Calculated properties

Crystal, System, Functional, Remark, "Energy barrier to polarisation reversal, ΔEb [meV per formula unit]"
Mg-doped polar orthorhombic Hf0.5Zr0.5O2 (Pca2₁) with Mg on 3.12% of cation sites and charge-compensating vacancies on 1.56% of O sites, "ε = +3% (biaxial), (001) film, Zr16Hf15MgO63 SQS supercell, uniform P reversal, oxygen moving across the cation planes via a Pbcm structure", HSE06 on r²SCAN+rVV10 geometries, not checked against measurements, 195.5